DFT results

At the r2SCAN level, SrNb2O6 (strontium metaniobate) [P-31m] shows an energy above the hull (EAH) of 34 meV atom⁻¹, a cohesive energy per atom of 6.62 eV atom⁻¹ and a ρ of 4.73 g/cm3. Experiment gives SrNb2O6 (monoclinic, P21/c) a density of 5.11 g/cm³ (298 K).
At the r2SCAN level, tetragonal Ruddlesden-Popper Hf2Sr3O7 shows an energy above the hull (EAH) of 27 meV atom⁻¹, a cohesive energy per atom of 6.68 eV atom⁻¹, a ρ of 6.89 g/cm3 and a formation energy with SOC of -3.511 eV atom⁻¹.